Calculated properties

anatase TiO2, (N_O–N_O) defect complex, charge +1, spin 1/2, about Cs symmetry, nucleus: Ti with 5 O at 1.93 to 2.01 Å and 1 N at 2.05 Å, 2.05 Å from the atom with the most spin by PBEsol on HSE06 geometries (remark: not checked against measurements; this charge is never the stable one) => quadrupole coupling eQVzz/h of ⁴⁷Ti 14.8 MHz